First-principles data

Within RPBE on r2SCAN+rVV10 geometries, one Nb atom on free-standing monolayer h-BN with a 21.8° tilt boundary of pentagons and heptagons, with N-N bonds (remark: the same calculation in r2SCAN+rVV10 missed its lab check) is found to have an Eb at the lowest-energy site, relative to the free atom (positive = bound) of 3.60 eV and an energy change from an adatom on the pristine sheet to the most stable site of -3.13 eV. Within rev-vdW-DF2, the reaction CCCHCCC* → CCHCC* + C2* on Al/Ir-terminated IrAl(110) precovered with 15.6 Al per nm² (1.02 nm² cell) (remark: the barrier may be too high, as the path starts above the reactants' lowest state) is found to have a C–C distance at the transition state (breaking bond) of 2.04 Å, an imaginary frequency of the transition state (magnitude, rigid slab) of 342 1/cm and a zero-point vibrational energy correction to the forward reaction barrier of -0.09 eV. the homogeneous gas-phase protolytic reaction between Ti(OH)₂Cl₂ and H₂O producing Ti(OH)₃Cl and HCl was studied in PBE0-D3(BJ)//ωB97X-D3(BJ) (remark: the same calculation in ωB97M-V missed its lab check on activation energies; the saddle lies below the separated products), where its ΔH‡(298 K) relative to separated reactants on the singlet surface equals 20.6 kJ/mol. Ca on Al's site next to interstitial H in wurtzite AlN (space group P63mc) (net spin 1 μB at charge -1 and 0 μB at charge -2) was studied in DD-r2SCAN + one-dimensional multiphonon theory with HSE06 coupling (remark: one charge is never the lowest (negative U); the pair isn't bound at some charges; such values missed their lab check badly, and real capture can be far faster), where its electron capture cross section by direct multiphonon emission at 300 K for the defect in charge state -1 equals 1.6e-21 cm². the decomposition of surface-bound CCHCHCHCO to surface-bound CCHCHCHC and oxygen adatom on Rh(100) was studied in optB88-vdW//rev-vdW-DF2 (remark: the same calculation in rev-vdW-DF2 missed its lab check), where its activation energy from the adsorbed reactant equals 0.85 eV. A Ga atom (bonded to 4 O; 3.76 Å from the defect) at an O vacancy (charge +2; the missing O was bonded to 2 In and 1 Ga; nearest metals In at 2.1 Å, Ga at 2.2 Å, In at 2.5 Å, In at 2.9 Å and In at 3.1 Å) in amorphous In-Ga oxide (In:Ga = 1:2) was studied in DFT (r2SCAN) (remark: not checked against measurements; a learned potential made the glass; includes a lasting rearrangement of the glass; without the cell's charged background, about 0.2 eV higher per unit of positive charge; with the core hole its sign may differ), where its Ga 1s binding energy shift in the initial-state approximation, relative to the Ga mean in the pristine film equals 0.15 eV and its Ga 1s BE shift (initial state only, same atom, defective minus pristine) equals -0.03 eV. Within rev-vdW-DF2, the band of the Hf-O stretch of O bonded to two Hf and Ru (mixed with the skeletal bend at Hf bonded to six O; one mode per cell) at the reacting site after the step O-H* + Ru(EtCp)(dmpd) → O-Ru(EtCp)* + Hdmpd (dmpd = 2,4-dimethylpentadienyl) on hydroxylated monoclinic HfO₂(1̄11) with terminal and bridging OH densities of 2.3 and 2.3 nm⁻² respectively (1.3 nm² supercell) (remark: not checked against measurements; the product may have lower forms; less sure, as it couples to atoms that were held) is found to have an out-of-plane IR intensity per cell of 51 km/mol. Within r2SCAN on HSE06 geometries, Ca on Ga's site next to Mg on Ga's site in wurtzite GaN (space group P63mc) (charge -1, spin 1/2, about Cs symmetry, nucleus: N with 4 Ga at 1.93 to 1.97 Å, 2.9 Å from the atom with the most spin, mean of 2 alike) is found to have a quadrupolar coupling constant CQ for nitrogen-14 of 0.25 MHz and a Voronoi spin population of the atom of 0.054 electrons. P(CH₃)₃ adsorbed on Al/Cu-terminated θ-CuAl₂ (101) slab was studied in RPBE//rev-vdW-DF2 (remark: the same calculation in rev-vdW-DF2 missed its lab check), where its binding energy to the surface (negative if bound) equals -0.47 eV and its formation energy (gas-phase references: CH₄, PH₃, H₂) equals 1.26 eV. Hf on Si's site near the interface of monoclinic HfO2(001) on amorphous SiO2 (1.6 Å into the amorphous SiO2 from interface 2, at a site bonded to 4 O, Fermi level at the VBM of monoclinic HfO2, against hcp Hf and Si) was studied in hybrid DFT (HSE06) (remark: one site in one model; includes a wider rearrangement of the stack; its depth differs with its charge; a hybrid's energy for a metal is a doubtful reference; not checked against measurements), where its formation energy of the defect with charge q = +1 equals 0.31 eV. gaseous SiMe2(NHMe) (name: dimethyl(methylamido)silicon) was studied in binary-encounter-Bethe (BEB) theory on G0W0 levels//ωB97X-D3(BJ) (remark: not checked against measurements), where its electron energy at the ionization cross section maximum equals 68 eV. Within PBEsol on HSE06 geometries, an O vacancy with added 2 F (charge 0; 2.4 Å into the amorphous InGa3Zn2O8 from the interface; nearest its centre are F at 1.0 Å, F at 1.4 Å and Ga at 1.6 Å) in a stack of all-amorphous HfO₂-on-InGa₃Zn₂O₈ stack (remark: atoms' shifts narrowly missed their lab check; one small model of the interface) is found to have a defect-induced initial-state Ga 2p core-level shift for one atom 1.6 Å from the defect center of 0.18 eV, a defect-induced initial-state Ga 2p core-level shift for one atom 2.3 Å from the defect center of 0.31 eV, a defect-induced initial-state O 1s core-level shift for one atom 2.5 Å from the defect center of 0.26 eV, a defect-induced initial-state O 1s core-level shift for one atom 2.7 Å from the defect center of -0.08 eV, a defect-induced initial-state In 3d core-level shift for one atom 2.7 Å from the defect center of 0.14 eV and an initial-state O 1s BE shift due to the defect for the atom with the 3rd highest of 3 distinct values 2.9 Å from its center of -0.12 eV. Within r2SCAN+rVV10//rev-vdW-DF2, RhCl adsorbed on silicon-terminated RhSi(011) with the MnP structure (lattice axes b < a < c) and a precoverage of 3.8 Cl per nm² (1.58 nm² surface supercell) (remark: the same calculation in rev-vdW-DF2 missed its lab check on clean surfaces; an adsorbed state may be short-lived) is found to have an adsorption energy relative to that on the clean surface (positive = destabilized) of -0.03 eV. Within optB88-vdW//rev-vdW-DF2, Si3H8 adsorbed on Si-terminated NiSi2(111) precovered with 15.6 Ni per nm² (1.15 nm² cell) (remark: the same calculation in rev-vdW-DF2 missed its lab check on clean surfaces; an adsorbate has partly split; it may split as it lands; it binds differently on the clean surface) is found to have an adsorption energy relative to that on the clean surface (positive = destabilized) of -2.23 eV. Within DFT (r2SCAN), an O atom (bonded to 2 Ga and 1 Zn; 2.97 Å from the defect) at an O vacancy holding one H (charge -1; as H on metal; the missing O was bonded to 3 Ga; nearest metals Ga at 1.2 Å, Ga at 1.8 Å, Ga at 2.8 Å, Ga at 2.9 Å and Zn at 3.5 Å) in amorphous GaZnO_x (Ga/Zn = 2/1) (remark: not checked against measurements; a learned potential made the glass; metals trap two of the electrons; without the cell's charged background, about 0.2 eV higher per unit of positive charge; with the core hole its sign may differ) is found to have an O 1s binding energy shift in the initial-state approximation, relative to the O mean in the pristine film of -0.30 eV and an O 1s BE shift (initial state only, same atom, defective minus pristine) of -0.13 eV. Within DFT (r2SCAN), vacancy-assisted diffusion of substitutional rhenium on tantalum sites in theta-tantalum nitride (space group P6̄m2, no. 187) (path: the lowest for long-range travel within one plane) (remark: not checked against measurements) is found to have a migration barrier of 3.71 eV.